Calculations on PdPtCu2 (P-6m2) with PBEsol yield a formation enthalpy of -0.1 eV/atom.

Calculations on Li3Y2AgSi4 (P-4m2) with r²SCAN yield a formation enthalpy of -0.5 eV/atom.

With r²SCAN, we obtain for TlPd2Y (Fm-3m) a formation enthalpy of -0.7 eV/atom.

Calculations on Pt4MoTa (Pmmm) with rev-vdW-DF2 yield a formation enthalpy of -0.6 eV/atom.

Calculations on L10 IrTa with PBE yield a formation enthalpy of -0.6 eV/atom.

With r²SCAN, we obtain for LuRb3Ge3O9 (P63/mmc) a formation enthalpy of -2.2 eV/atom.

With r²SCAN, we obtain for AcYFr2S4 (R-3m) a formation enthalpy of -2.1 eV/atom.

Calculations on LiCdVO4 (Pc) with r²SCAN yield a formation enthalpy of -2.2 eV/atom.

In experiments on HgMg3 (phase not stated), the formation enthalpy is -84.5 kJ/mol, or -0.219 eV/atom (298 K, Knudsen effusion mass spectrometry). Calculations on HgMg3 (P63/mmc) with r²SCAN yield a formation enthalpy of -0.2 eV/atom.

With r²SCAN, we obtain for BaPbTi2O6 (I4mm) (no spin) a formation enthalpy of -3.0 eV/atom.

Calculations on Tl4PtRbSe2 (P4/mmm) with r2SCAN+rVV10 yield a formation enthalpy of -0.4 eV/atom.

Calculations on cubic antiperovskite Ca3GeO (Pm-3m) with r²SCAN yield a formation enthalpy of -1.7 eV/atom.

With r²SCAN, we obtain for La5NS4 (R-3m) a formation enthalpy of -2.2 eV/atom.

Calculations on InPd2Ca2 (C2/c) with r²SCAN yield a formation enthalpy of -0.8 eV/atom.

Calculations on NaAsTe2 (C2/c) with HSE06 yield a formation enthalpy of -0.4 eV/atom.

With r2SCAN+D3, we obtain for α-bismuth triborate (C2) a formation enthalpy of -2.3 eV/atom.

Calculations on CuZnGa2 (P4/mmm) with r²SCAN yield a formation enthalpy of 0.1 eV/atom.

With PBEsol, we obtain for Co2CaSi2 (I4/mmm) a formation enthalpy of -0.7 eV/atom.

With r²SCAN, we obtain for cesium pyrosulfate (Cs2S2O7) (C2) a formation enthalpy of -1.8 eV/atom.

Calculations on Sr2BeGa2Si (P-6m2) with r²SCAN yield a formation enthalpy of -0.4 eV/atom.

Calculations on Ir2BaC (P4/mmm) with r²SCAN yield a formation enthalpy of -0.1 eV/atom.

With r2SCAN+rVV10, we obtain for AlIr2Si2 (P-3m1) a formation enthalpy of -0.6 eV/atom.

With r2SCAN+rVV10, we obtain for Li2SeCl6 (P-31m) a formation enthalpy of -1.2 eV/atom.

With r2SCAN+rVV10, we obtain for BaGeSiF (P4/nmm) a formation enthalpy of -1.7 eV/atom.